When an O interstitial near the Al2SiO5/GaN(0001) interface (3.1 Å into the amorphous Al2SiO5 from interface 2, the N face, (000-1), of GaN against Al2SiO5, bonded to 1 Al + 1 O at charge +1, bonded to 1 Al + 1 Si at charge -2) is calculated with HSE06 (remark: one site in one model; this method missed its lab check; includes rebonding), the vertical level above valence band of GaN (charge +1 to 0) is 2.42 eV, the relaxation energy after the vertical transition (charge +1 to 0) is 2.14 eV and the mass-weighted displacement ΔQ between the charge states (+1/0) is 7.8 amu^½ Å.